We ran r2SCAN on Ca$_3$BAsO$_3$ (space group P6$_3$/mmc) (remark: without LO-TO splitting) and found that its top optical phonon is 1299 cm-1.
When H$_3$SBr (space group R3m) (uniaxial [1$\bar{1}$00] strain of -3%) is calculated with PET-OMat-S+D3(BJ) (machine-learned potential) (remark: without LO-TO splitting), the top optical phonon is 2096 cm-1.
When Cu2Sb-type MnAlGe (uniaxial [001] strain of +2%) is calculated with PBEsol (remark: without LO-TO splitting), the top optical phonon is 319 cm-1.
When intermetallic HfZr$_2$Rh$_6$Ga$_3$ (space group Immm) is calculated with PBEsol (remark: without LO-TO splitting), the top optical phonon is 226 cm-1.